Compound & Case & Functional & Remark & Reaction energy per molecule (from the uncoated surface and the gas, negative if favourable) [eV] \\
\hline
(111) face of bare gold & ordered monolayer of the amine C6H7N (R-NH2 → RNH2*, R = phenyl), 3.43 molecules per nm², 1 per cell & optB88-vdW on rev-vdW-DF2 geometries & not checked against measurements; without the herringbone reconstruction & -0.96 \\
bare Al(111) & ordered monolayer of the thiol C2H6S (R-SH → RS* + ½ H2, R = ethyl), 3.63 molecules per nm², 1 per cell & BEEF-vdW on rev-vdW-DF2 geometries & not checked against measurements; a thicker slab binds a little more weakly & -1.12 \\